compound	space group	functional	bulk modulus K [GPa]
(S12)(CO2)	R-3m	r2SCAN+rVV10	11
TmLu3Al8	Pmmm	r²SCAN	86